DFT results

When the conversion of [Fe(H2O)6]²⁺ to [Fe(C2H7NO)(H2O)4]²⁺ in water with uptake of one C2H7NO and loss of 2 H2O (ligand, in any protonation state: ethanolamine) is calculated with ωB97M-V/SMD//B3LYP-D4 with 12 explicit outer waters (remark: this method missed its lab check; the method's mean absolute error on like measurements is 1.8 log units), the common logarithm of the equilibrium binding constant at 25 °C is 5.5 and the standard free energy of reaction (ΔG°_r, 25 °C) is -31.2 kJ mol⁻¹.
We ran PBEsol on HSE06 geometries on a complex of a substitutional Cl impurity at the O site and an O-site vacancy in corundum (aluminium oxide) (charge 0, spin 1/2, about C1 symmetry, nucleus: Cl with 4 Al at 2.17 to 2.33 Å, part of the defect, 2.27 Å from the atom with the most spin) (remark: the isotropic part lacks core polarization; in a test radical the isotropic part was over 25% off the all-electron value) and found that its Fermi contact term for ³⁵Cl is 16.8 MHz and its ³⁵Cl dipolar hyperfine constant T (A∥ = a_iso + 2T) is 0.91 MHz.
We ran LDA on r2SCAN+rVV10 geometries on a free-standing (001) film of 8 cation layers cut from polar orthorhombic (Pca21) ZrO2 (polar axis c, in-plane lattice relaxed, with areas as cut, bare, faces named by its polarization as cut) (remark: not checked against measurements; the film left that phase as it relaxed, and what it became depends on the search) and found that its slab energy in excess of the bulk crystal divided by the total area of both surfaces is 1.473 J/m², its total energy relative to the bulk m-phase (P21/c) is 346.8 meV per cation and its vacuum-level shift on going from the negatively to the positively polarised face is 0.00 eV.
When polar orthorhombic (Pca21) ZrO2 with Ba on 3.12% of the cation sites and compensating vacancies on 1.56% of the O sites ((111) film at -2% biaxial strain, one quasi-random Zr31BaO63 cell, single domain, axis 1 the long one and 3 along the polarization as counted from fluorite) is calculated with DFT (LDA) (remark: not checked against measurements), the piezoelectric tensor element e33 is -2.72 C m⁻², the piezoelectric tensor element e31 is -1.06 C m⁻², the piezoelectric tensor element e32 is -2.27 C m⁻², the piezoelectric tensor element e15 is -0.11 C m⁻² and the piezoelectric tensor element e24 is 0.70 C m⁻².